Calculated properties

compound & space group & case & theory & remark & result \\
\hline
InGaZnO4 in the amorphous phase & - & O atom (neighbours Zn at 1.89 Å (which has 5 O), Zn at 1.95 Å (3 O), In at 2.05 Å (6 O); 2.84 Å from the defect) at an O vacancy holding two H (charge 0; as two H on metals; the missing O was bonded to 3 In and 1 Zn; nearest metals In at 2.1 Å, In at 2.3 Å, Zn at 2.3 Å, In at 2.4 Å and Zn at 2.9 Å) & HSE06 ΔSCF on r2SCAN geometries & not checked against measurements; a learned potential made the glass; includes a lasting rearrangement of the glass & O 1s core-level binding energy shift relative to the O average in the defect-free film -0.61 eV \\
methyl-modified amorphous SiO2 (SiOCH surrogate, 2.8 Si-CH3 and 1.4 OH groups/nm²) with O-H* converted to O-MoF5* by MoF6 through HF elimination & - & reaction MoF5* + H2 → MoHF4* + HF, 1.45 nm² cell & rev-vdW-DF2//r2SCAN+rVV10 & not checked against measurements; one patch of a glass that a learned potential made; the slab may have a lower form & barrier height measured from the adsorbed state 1.61 eV; transition-state energy referenced to the reactants at infinite separation 1.50 eV; E(adsorbed products) − E(separated reactants) 0.89 eV; overall reaction energy, separated reactants to separated products 1.36 eV; desorption energy of the gaseous by-product 0.47 eV \\
hexagonal Ru & P6_3/mmc & lithium diffusion by exchange with a vacancy, on Ru's site, paired with a vacancy of Ru & DFT-r2SCAN & - & Bader charge on Li at the saddle point 0.82 e; Li magnetic moment at the saddle point 0.0 Bohr magnetons; relaxation volume at the saddle point -4.5 Å³; nearest lithium-ruthenium distance at the transition state 2.39 Å \\